Simulation summary

4H-SiC:Al ([Al] = 10^18.3 cm⁻³, growth temperature 1600 °C, anion share 1) / our DFT code (r²SCAN) / log10 p (cm^-3): 17.67 / acceptor level E_A: 0.160 eV / supersaturation expressed as a chemical potential difference: -1.22 eV
GaAs, doped with 10^18.2 cm⁻³ Zn, grown at 900 °C with anion share 0.6 / VASP (PBEsol with hybrid band edges) / log10 p (cm^-3): 18.16 / acceptor level E_A: 0.0223 eV / log10 of the compensating charge concentration in cm⁻³: 15.52 / supersaturation expressed as a chemical potential difference: -0.952 eV
GaSe, doped with 10^16.5 cm⁻³ Cd, grown at 900 °C with anion share 1 / VASP (PBEsol with hybrid band edges) / log10 p (cm^-3): 15.14 / acceptor level E_A: 0.177 eV / supersaturation expressed as a chemical potential difference: -0.523 eV
SnS grown at 700 °C with anion share 0.9, incorporating 50% SnSe and 10^18.5 potassium atoms per cm³ / VASP (PBEsol) / log10 p (cm^-3): 20.23 / log10 of the compensating charge concentration in cm⁻³: 14.66 / supersaturation expressed as a chemical potential difference: -0.448 eV